With PBEsol, we obtain for a substitutional silicon impurity at the phosphorus site (next to 1 Ga and 3 In) in ordered In0.5Ga0.5P0.5Sb0.5 (P3m1, No. 156) (1 out of 8) a lattice constant a of 4.201 Å, a lattice constant c of 14.11 Å, a mean distance from the doped site to its 4 nearest neighbours of 2.494 Å and a change in volume per atom of -0.036 %. With PBE, we obtain for Cs3AlO3 (P21/c, No. 14) (remark: doubtful: it includes the strain energy of another functional's geometry) an energy of formation of -1.84 eV/atom. With PW91, we obtain for the (100) surface of theta-Al2O3 (C2/m) (11.6 Å film) a calculated band gap of 4.29 eV. In the lab, bulk Al2O3 (θ, C2/m) shows a band gap of 7.4 eV. With LDA, we obtain for a nanosheet of CdCl2-type NiCl2 (R-3m, No. 166) (number of layers: 2) a calculated band gap of 0.67 eV. In the lab, bulk NiCl2 (R-3m) shows a band gap of 4.7 eV.